Relaxed structures from a DFT study of an adlayer of CH3C on Al/Ru-terminated RuAl(110)

They can include metastable forms and reference structures, such as a clean host or a free molecule. Learned potentials proposed many of the starting structures, and made any amorphous part.

A slab (Al32C24H36Ru32), relaxed in rev-vdW-DF2 with the first 32 atoms held:
124
Lattice="10.3674 0 0 -3.4558 9.7744 0 0 0 22.5" pbc="T T F"
Ru 0.864 1.222 6
Al 3.456 1.222 6
Ru 6.048 1.222 6
Al 8.639 1.222 6
Al 0 3.665 6
Ru 2.592 3.665 6
Al 5.184 3.665 6
Ru 7.776 3.665 6
Ru -0.864 6.109 6
Al 1.728 6.109 6
Ru 4.32 6.109 6
Al 6.912 6.109 6
Al -1.728 8.553 6
Ru 0.864 8.553 6
Al 3.456 8.553 6
Ru 6.048 8.553 6
Al 0 0 8.116
Ru 2.592 0 8.116
Al 5.184 0 8.116
Ru 7.776 0 8.116
Ru -0.864 2.444 8.116
Al 1.728 2.444 8.116
Ru 4.32 2.444 8.116
Al 6.912 2.444 8.116
Al -1.728 4.887 8.116
Ru 0.864 4.887 8.116
Al 3.456 4.887 8.116
Ru 6.048 4.887 8.116
Ru -2.592 7.331 8.116
Al 0 7.331 8.116
Ru 2.592 7.331 8.116
Al 5.184 7.331 8.116
Ru 0.864 1.223 10.246
Al 3.458 1.222 10.167
Al 8.639 1.223 10.167
Al -0.002 3.666 10.167
Ru 2.592 3.666 10.246
Al 5.185 3.663 10.168
Al 1.727 6.111 10.167
Ru 4.32 6.11 10.246
Al 6.913 6.109 10.167
Al -1.726 8.551 10.168
Al 3.453 8.553 10.168
Ru 6.048 8.553 10.246
Ru 6.047 1.221 10.321
Ru 7.775 3.665 10.321
Ru -0.864 6.109 10.321
Ru 0.863 8.552 10.321
Al 5.17 0.009 12.316
Al 1.723 2.443 12.262
Al 6.924 2.435 12.315
Al 3.457 4.883 12.261
Al 8.626 4.896 12.315
Al 0.013 7.322 12.315
Al 5.179 7.331 12.261
Al -3.455 9.771 12.261
Ru 2.539 0.033 12.493
Ru -0.818 2.402 12.502
Ru 4.264 2.473 12.502
Ru 0.911 4.849 12.493
Ru 5.995 4.92 12.493
Ru 2.638 7.289 12.502
Ru 7.72 7.36 12.502
Ru 4.367 9.737 12.493
C 0.847 1.232 13.615
C 2.608 3.653 13.615
C 4.304 6.119 13.615
C 6.064 8.541 13.615
C 3.855 0.93 13.747
C 8.23 1.502 13.746
C 5.628 3.353 13.71
C -0.443 3.981 13.71
C 7.311 5.817 13.747
C 1.318 6.389 13.746
C -1.283 8.24 13.709
C 3.013 8.868 13.71
C 0.816 1.249 15.086
C 2.632 3.631 15.085
C 4.273 6.135 15.085
C 6.088 8.517 15.085
C 3.8 0.793 15.219
C 8.119 1.405 15.218
C 5.726 3.166 15.168
C -0.65 4.013 15.168
C 7.257 5.679 15.218
C 1.208 6.293 15.219
C -1.185 8.054 15.168
C 2.805 8.899 15.168
H 5.663 2.106 15.395
H 8.737 3.602 15.398
H -1.247 6.994 15.394
H 1.826 8.489 15.398
H 1.193 0.326 15.534
H -0.182 1.396 15.487
H 1.425 2.03 15.536
H 3.104 2.739 15.488
H 1.636 3.678 15.532
H 3.166 4.465 15.535
H 7.751 4.774 15.55
H 4.651 5.213 15.534
H 3.274 6.281 15.486
H 4.879 6.918 15.535
H 6.56 7.626 15.487
H 5.092 8.564 15.532
H 6.622 9.351 15.535
H 6.298 0.114 15.616
H 8.361 0.41 15.574
H 2.781 0.686 15.573
H 7.1 1.57 15.55
H 6.648 3.528 15.616
H -0.614 5.003 15.615
H 1.449 5.297 15.575
H 6.237 5.576 15.573
H 0.19 6.46 15.552
H -0.262 8.417 15.615
H 0.842 9.664 15.552
H 0.048 3.38 15.728
H 4.898 3.615 15.728
H 3.503 8.266 15.728
H -2.013 8.503 15.728
H 4.252 1.583 15.817
H 8.71 2.098 15.816
H 7.712 6.467 15.817
H 1.801 6.984 15.816
